Simulation summary

HSE06 run on Ga3Al5P5As3 (Cm), Si substituting for Al (site 2 of 5), 5% Si finished: calculated largest eigenvalue gap in the neighborhood of the Fermi level = 2.001 eV, calculated HOMO-LUMO gap = 0.000 eV
TM run on Sc5Ga2Te (Fmmm, No. 69), Zn(Ga) center, site fraction 1/8 (remark: doubtful: it includes the strain energy of another functional's geometry) finished: substitutional energy = 0.8 eV
SevenNet-l3i5+D3(BJ) (machine-learned potential) run on Sn3S5Se (P31m), sheet, 2 layers finished: cleaving energy = 0.3 J/m2
SCAN+rVV10 run on BaSr2Sc2O6 (I4/mmm, No. 139), (101) face, 12.0-Å-thick slab finished: calculated lowest direct band-gap energy E_dir = 2.873 eV
HSE06 run on NaLi2AsO4 (Pmn2_1, No. 31), (010) face, 10.4-Å-thick slab finished: E_vac − E_CBM = 1.5 eV
SevenNet-0 (machine-learned potential) run on Ba2SrSTeSe (Pm, No. 6) finished: S-wave velocity of the polycrystalline material = 2.008 km s⁻¹, elastic Debye temperature θD = 201.3 K
r2SCAN run on YNiIn (P31m, No. 157), Hf(Y) center, site fraction 1/9 finished: average DOS within approximately ±0.4 eV of the Fermi level = 0.658 states/eV per atom
PBEsol run on L10 PtMn, Ru(Mn) center, site fraction 1/16 (remark: doubtful: the run may have ended in a false, metastable or unconverged electronic or spin state) finished: average DOS within approximately ±0.4 eV of the Fermi level = 0.705 states/eV per atom
AM05 run on ordered Rb0.8K0.2H (R-3m, No. 166), Ba(Rb) center (site 2 of 2), site fraction 1/12 (remark: doubtful: it includes the strain energy of another functional's geometry) finished: substitutional energy = 0.2 eV
HSE06 run on BaAs2O6 (C2/c, No. 15), Bi(As) center (6-fold site), site fraction 1/8 finished: calculated largest eigenvalue gap in the neighborhood of the Fermi level = 3.779 eV, calculated HOMO-LUMO gap = 3.779 eV
PBEsol run on Ti4Mn3Pd (P4/mmm, No. 123) finished: unit-cell parameter a = 4.211 angstrom, c lattice constant = 5.991 angstrom, D_calc = 7.232 g cm⁻³, average distance from each atom to its closest neighbor = 2.563 angstrom, average distance from Mn to its 8 nearest neighbors = 2.570 angstrom
r2SCAN run on NbMo3 (Fm-3m, No. 225) finished: average DOS within approximately ±0.2 eV of the Fermi level = 0.507 states/eV per atom, average Fermi velocity = 7.091 10⁵ m/s
HSE06 run on MoIr5 (C2/m, No. 12), (010) face, 5.8-Å-thick slab (remark: doubtful: it includes the strain energy of another functional's geometry) finished: surface energy per unit area = 3.6 J/m2
HSE06 run on ordered Zr0.75Ti0.25N (Cmmm, No. 65), N(i)^0 center, supercell of 32 atoms finished: average DOS within approximately ±0.4 eV of the Fermi level = 0.279 states/eV per atom
MS-PBEl run on TiSiC2 (P-4m2, No. 115), (100) face, 4.8-Å-thick slab finished: calculated band gap = 0.0 eV
PBEsol run on La2ScRh4Ge3 (C222, No. 21), As(Ge) center (5-fold site), site fraction 1/9 finished: substitutional energy = -0.3 eV